When a sheet of PbSnO2 (+2% biaxial strain in its plane) is calculated with LAK (remark: doubtful), the CBM depth below vacuum is 3.3 eV.
When an ultrathin sheet of WTe2 (tungsten telluride) (+3% uniaxial strain along a shortest lattice vector, other dimensions held) is calculated with HSE06@PBE, the CBM depth below vacuum is 3.4 eV.
We ran LAK on an ultrathin sheet of PbS (lead sulfide) (remark: doubtful) and found that its CBM depth below vacuum is 4.9 eV.
When an ultrathin sheet of ordered W0.5Mo0.5O3 is calculated with r²SCAN (remark: doubtful), the CBM depth below vacuum is 7.0 eV.
We ran DFT-LDA on a sheet of SnO (+2.25% uniaxial strain in its plane, at right angles to a shortest lattice vector, other dimensions held) and found that its CBM depth below vacuum is 2.9 eV.
We ran DFT-LDA on an ultrathin sheet of ordered CdS0.5Se0.5 and found that its CBM depth below vacuum is 4.8 eV.
We ran GGA-PBE on a sheet of MnBi2Te4 and found that its CBM depth below vacuum is 4.1 eV.
When an ultrathin sheet of GeSc2Te4 is calculated with r²SCAN, the CBM depth below vacuum is 4.5 eV.
When an ultrathin sheet of ordered WTe1.5S0.5 (+1.5% biaxial strain in its plane) is calculated with rVV10 (remark: doubtful), the CBM depth below vacuum is 4.1 eV.
We ran GGA-PBE on an ultrathin sheet of InS (indium sulfide) and found that its CBM depth below vacuum is 4.9 eV.
We ran GGA-PBEsol on a sheet of BiSbS3 and found that its CBM depth below vacuum is 5.3 eV.
We ran r²SCAN on an ultrathin sheet of BiTeCl and found that its CBM depth below vacuum is 4.1 eV.
When an ultrathin sheet of Ga4N3Cl3 (+2% uniaxial strain along a shortest lattice vector) is calculated with PBE+D3(BJ) (remark: doubtful), the CBM depth below vacuum is 4.3 eV.
We ran GGA-PBE on an ultrathin sheet of ordered W0.5Mo0.5Se2 and found that its CBM depth below vacuum is 3.8 eV.
We ran r²SCAN on a sheet of CdPSe3 (+2% biaxial strain in its plane) (remark: doubtful) and found that its CBM depth below vacuum is 4.4 eV.
When an ultrathin sheet of GaTe (gallium telluride) is calculated with vdW-DF-cx, the CBM depth below vacuum is 3.7 eV.
When a sheet of GeSb2SeTe3 (+2.4% biaxial strain in its plane) is calculated with r²SCAN (remark: doubtful), the CBM depth below vacuum is 5.1 eV.
When an ultrathin sheet of ordered Hf0.8Ti0.2Se2 is calculated with GGA-PBEsol, the CBM depth below vacuum is 5.3 eV.
When an ultrathin sheet of Y2Sb4Te9 (on the lattice of Bi2Sb4Te9) is calculated with GGA-PBEsol, the CBM depth below vacuum is 4.2 eV.
When an ultrathin sheet of GaS (gallium sulfide) is calculated with DFT-LDA, the CBM depth below vacuum is 3.8 eV.
We ran r²SCAN on an ultrathin sheet of Ge2PBr (-1.2% biaxial strain in its plane) and found that its CBM depth below vacuum is 4.3 eV.
We ran GGA-PBE on an ultrathin sheet of ZrS2 (zirconium sulfide) (+4% uniaxial strain along a shortest lattice vector, other dimensions held) and found that its CBM depth below vacuum is 5.2 eV.
We ran PW91 on an ultrathin sheet of SrBrI and found that its CBM depth below vacuum is 2.4 eV.
We ran LAK on an ultrathin sheet of MgCl2 (magnesium chloride) and found that its CBM depth below vacuum is 1.5 eV.